HSE run on ordered W0.25Mo0.75Se0.75Te1.25 (space group P1, no. 1), Mo_Te[0] (site 2 of 5), 24 atoms per supercell, pure elements as reference (remark: doubtful: it includes the strain energy of another functional's geometry) finished: energy of formation = 4.20 eV
HLE16 run on copper(III) oxide(010) surface (space group Fdd2, no. 43), thickness t = 11.9 Å finished: EA = 8.46 eV
r2SCAN+rVV10 run on IrSn (space group P-3m1), Zn substituting for Sn, 1 in 18 finished: DOS within ~0.4 eV of EF = 0.421 states/eV per atom
r²SCAN run on Y6C3Se2 (space group C2/m, no. 12), B_i[0], 33-atom host supercell finished: maximum change in position of a host atom = 0.710 Å
r²SCAN run on InZnPd4Sc2(10-10) surface (space group R-3m, no. 166), thickness t = 3.9 Å finished: surface energy per unit area = 1.44 J m⁻²
GGA-PBEsol run on ZnWN2 (space group P63/mmc), (11-20) surface, 4.3 Å film finished: surface energy per unit area = 2.72 J m⁻²
GGA-PBEsol run on Ga2Al3N5 (space group R3m), Zn substituting for Al (site 1 of 3), 1 in 21 (remark: doubtful: the moment doesn't fit the electron count, so bands are partly filled on this k-mesh) finished: total magnetic moment per cell = 0.537 μB, largest atomic spin magnetic moment = 0.072 μB
GGA-PBEsol run on Ti2MnFe (space group Fm-3m), (110) surface, 8.3 Å film finished: workfunction = 4.67 eV